First-principles data

- CaPtSi (space group P213), Sn substitutional on Si (Sn_Si), 1 out of 16: HSE06 energy of substitution 0.8 eV
- CdHg3Zn2S6 (space group P3m1), Mg substitutional on Zn (Mg_Zn) (site 2 of 2), 1 out of 6: WC (remark: doubtful: it includes the strain energy of another functional's geometry) energy of substitution -1.5 eV
- Ti4TaV3C4 (space group R3m), Zr substitutional on Ti (Zr_Ti) (site 2 of 2), 1 out of 8: HSE06 energy of substitution 0.3 eV
- SrRu4Sb12 (space group Im-3), In substitutional on Sb (In_Sb), 1 out of 24: PET-MAD-S 1.6 (machine-learned potential) energy of substitution 1.0 eV
- SrGe2P2 (space group R-3m), C substitutional on P (C_P), 1 out of 14: r2SCAN+rVV10 energy of substitution 2.5 eV
- InB2P2As (space group P3m1), Ge substituting for As, 1 in 4: r²SCAN energy of substitution 0.1 eV
- β-mercuric sulfide, vanadium substitutional on Hg, 1 out of 27: MACE-MPA-0 (machine-learned potential) energy of substitution -1.1 eV
- pyrite-type magnesium dioxide, Ga substitutional on Mg (Ga_Mg), 1 out of 16: HSE06 energy of substitution 4.9 eV
- CdZn7S6Se2 (space group P1), P substitutional on Se (P_Se) (next to 4 Zn), 1 out of 4: r2SCAN+SOC (remark: doubtful: it includes the strain energy of another functional's geometry) energy of substitution 2.2 eV
- IrPt2 (space group P-3m1), Ru substitutional on Ir (Ru_Ir), 1 out of 9: SevenNet-l3i5 (machine-learned potential) energy of substitution 0.1 eV
- defect chalcopyrite cadmium aluminum sulfide (space group I-4), Ge substitutional on Al (Ge_Al) (site 2 of 2), 1 out of 10: GGA-PBEsol energy of substitution 2.9 eV
- V2Mn3Al (space group P4/mmm), Ti substituting for Mn (next to 6 Mn and 8 V), 1 in 12: SevenNet-l3i5 (machine-learned potential) energy of substitution 1.2 eV
- Ti2Pt3S5Se5 (space group P1), Sc substituting for Ti (next to 3 S and 3 Se), 1 in 4: r2SCAN+D3(BJ) energy of substitution -0.6 eV
- scheelite-type yttrium vanadate, Li substitutional on vanadium (Li_V), 1 out of 8: HSE06 energy of substitution 10.5 eV
- famatinite-type Cu3AsSe4, Ag substitutional on As (Ag_As), 1 out of 4: SG4 energy of substitution 0.6 eV
- cubic pyrochlore calcium pyrotantalate, Se substitutional on O (Se_O) (next to 2 Ta), 1 out of 28: r²SCAN energy of substitution 6.1 eV
- hexagonal hafnium diboride, Fe substitutional on Hf (Fe_Hf), 1 out of 8: r²SCAN (remark: doubtful) energy of substitution 4.0 eV
- ScCu2Si2 (space group I4/mmm), Ti substitutional on Sc (Ti_Sc), 1 out of 5: GGA-PBEsol energy of substitution 1.2 eV
- TaNi9Zn2 (space group P4/mmm), Mg substitutional on Zn (Mg_Zn), 1 out of 8: PET-OMat-S (machine-learned potential) energy of substitution 0.2 eV
- Zr3CuAl3Ge2 (space group P-62m), Ga substitutional on Ge (Ga_Ge), 1 out of 6: r2SCAN+D3(BJ)-ATM energy of substitution 0.1 eV
- NbAgIn2 (space group P4/mmm), Li substitutional on Ag (Li_Ag), 1 out of 8: r²SCAN energy of substitution -0.4 eV
- Cu2Al3 (space group P-3m1), As substitutional on Cu (As_Cu), 1 out of 12: r²SCAN (remark: doubtful) energy of substitution 1.5 eV
- SrCu (space group P63/mmc), Pd substitutional on Cu (Pd_Cu) (site 2 of 2), 1 out of 16: rev-vdW-DF2 (remark: doubtful: it includes the strain energy of another functional's geometry) energy of substitution -0.9 eV
- TiCu2Al (space group Fm-3m), Ge substituting for Al, 1 in 8: LDA (remark: doubtful: it includes the strain energy of another functional's geometry) energy of substitution 0.7 eV
- IrPtNi2Al4 (space group Cm), Pd substituting for Ni (next to 8 Al, 4 Ir, 1 Ni and 1 Pt), 1 in 8: r²SCAN energy of substitution -0.4 eV
- B5P3AsSb (space group R3m), Si substitutional on P (Si_P) (site 3 of 3), 1 out of 12: r2SCAN+D3(BJ)-ATM+SOC energy of substitution 1.2 eV
- Ag2CdSnSe4 (space group I-42m), Cl substituting for Se, 1 in 20: vdW-DF3-opt2 (remark: doubtful: it includes the strain energy of another functional's geometry) energy of substitution -0.5 eV
- A15 V3Sn (space group Pm-3n), Ti substituting for V, 1 in 24: MS-PBEl (remark: doubtful: it includes the strain energy of another functional's geometry) energy of substitution 0.0 eV
- CsH2I (space group Pmmn), Te substitutional on I (Te_I), 1 out of 8: WC (remark: doubtful: it includes the strain energy of another functional's geometry) energy of substitution 3.1 eV
- Ga5N2PAs2 (space group R3m), Te substitutional on As (Te_As) (site 2 of 2), 1 out of 8: MACE-MPA-0 (machine-learned potential) energy of substitution 0.4 eV
- Ti6PdSn (space group Pm-3), Zr substitutional on Ti (Zr_Ti), 1 out of 24: HSE06 (remark: doubtful: it includes the strain energy of another functional's geometry) energy of substitution 0.2 eV
- MgIrPtZn (space group F-43m), Ag substitutional on Pt (Ag_Pt), 1 out of 8: HSE06 energy of substitution 1.4 eV